With DFT (r2SCAN), we obtain for Ga1 Si1 Y1 (space group I4_1md) a colour CIELAB (L*) of 78, a colour CIELAB (a*) of 0.00, a colour CIELAB (b*) of 8 and a colour CIELAB (C*) of 8.
With DFT (r2SCAN), we obtain for P2 Pd5 (space group C2/c) an elastic constant (C44) of 65.7 GPa, an elastic constant (C55) of 43.9 GPa, an elastic constant (C66) of 22.8 GPa, an elastic constant (C15) of 9.8 GPa, an elastic constant (C25) of 16.3 GPa and an elastic constant (C35) of 1.5 GPa.